Calculations on CoFe2 (No. 69) with PBEsol yield a mean Fermi speed of 3.537 10⁵ m/s, an electron spin polarization in an energy window around EF of -30.66 % and a maximum local spin moment of 2.433 μ_B.